First-principles data

## (100)-oriented Hg2MgS3 surface in Cmc21, orthorhombic, 18.4 Å film
HSE12 results
electron affinity χ: 4.32 eV

## NiSe2, Br substituting for Se in a sheet, 5.56% Br
GGA-PBEsol results
electron affinity χ: 5.02 eV

## PtS2Cl2 in C2/m, monoclinic, freestanding sheet, 1 layer
rVV10 results
electron affinity χ: 6.26 eV

## (11-20)-oriented CuMgNaF6 surface in P312, trigonal, 5.1 Å film
r²SCAN results
remark: doubtful: the run may have ended in a false, metastable or unconverged electronic or spin state
electron affinity χ: 7.66 eV

## (001)-oriented CdNaSbS3 surface in C2/c, monoclinic, 16.5 Å film
LAK results
electron affinity χ: 2.55 eV

## (010)-oriented SnAg2RaS4 surface in I222, orthorhombic, 14.5 Å film
HSE results
electron affinity χ: 3.92 eV

## (11-20)-oriented GaIn4As5 surface in R3m, rhombohedral, 6.4 Å film
r²SCAN results
electron affinity χ: 4.45 eV

## (100)-oriented GaInSSe surface in Pmn21, orthorhombic, 5.8 Å film
LDA results
electron affinity χ: 5.13 eV

## (110)-oriented Cd2SeTe surface in Pmc21, orthorhombic, 11.5 Å film
LDA results
electron affinity χ: 4.59 eV

## (100)-oriented Mg2C3 surface in C2/m, monoclinic, 14.0 Å film
r²SCAN results
electron affinity χ: 2.99 eV

## CuGeSiP3, (010)-oriented slab, about 8 Å thick (on the ordered crystal's own axes), with As for the outermost P
LDA results
electron affinity χ: 5.17 eV

## Ga2Ge2O7 in C2/m, (010) surface, 12.8 Å film
HSE12 results
electron affinity χ: 4.38 eV

## ZrHfS4 in C2/c, monoclinic, freestanding sheet, 1 layer
r2SCAN+D3(BJ)+SOC results
electron affinity χ: 5.17 eV

## Rb2CdSnCl6 in R-3, (10-10) surface, 4.4 Å film
TASK results
electron affinity χ: 1.21 eV

## (100)-oriented CsHO surface in Pnma, orthorhombic, 11.0 Å film
r²SCAN results
electron affinity χ: 0.40 eV

## (100)-oriented PtTl2Cl5Br surface in I4mm, tetragonal, 13.8 Å film
r²SCAN results
electron affinity χ: 5.46 eV